Compound, Space group, Functional, Small-sphere absorption in water over the 400–700 nm range [μm²/μm³], Small-sphere absorption in water over the 700–1350 nm range [μm²/μm³]
HfTi3C2Sb2, P3m1, r2SCAN, 17, 5.5
monoclinic Ag5 Al2, C2/c, r2SCAN, 19, 2.4
MgAu11, Cmmm, r2SCAN, 31, 1.2
MgInGa4, Immm, r2SCAN, 5.0, 2.6
monoclinic C3 N4 Ti8, C2/m, r2SCAN, 18, 5.9
Pd2Te3Se, C2/m, r2SCAN+rVV10, 17, 4.6
cubic Ca3 P4 Rh4, I-43m, r2SCAN, 20, 7.4
hexagonal Co6 Ge6 Tb1, P6/mmm, r2SCAN, 12, 4.7
tetragonal Mg1 Pd4 Sn3, I4/mmm, r2SCAN, 24, 3.6
hexagonal C8 Sr1, P6/mmm, r2SCAN, 63, 8.6
orthorhombic Au1 Sn1, Fddd, r2SCAN, 9.0, 1.8
orthorhombic Al3 Si4 Y2, Cmce, r2SCAN, 9.2, 3.1
Ni2CoAl, I4/mmm, r2SCAN, 16, 4.4
tetragonal Ca1 La1 Pd5 Sn2, P4/mmm, r2SCAN, 21, 7.7
La3PdPt2, R-3c, r2SCAN, 22, 6.9
cubic Al1 Ga1 Sc1 Y1, F-43m, r2SCAN, 12, 3.3
monoclinic Ag8 In1 Zn2, C2/m, r2SCAN, 22, 1.0
monoclinic Ag2 Mg3 Sr4, C2/m, r2SCAN, 43, 4.8
orthorhombic Au5 Sn1 Sr6, Immm, r2SCAN, 37, 6.1
hexagonal hafnium metal, P63/mmc, r2SCAN, 16, 5.5
rhombohedral Mg1 Rh4 Sc2 Y1, R-3m, r2SCAN, 22, 4.9
hexagonal Bi1 C2 In1 Nb4, P-6m2, r2SCAN, 13, 4.8
cubic Co1 Mn1 Rh1 Ti1, F-43m, r2SCAN, 7.2, 3.6
orthorhombic ordered Sr0.5Ca0.5, Pmma, r2SCAN, 59, 8.3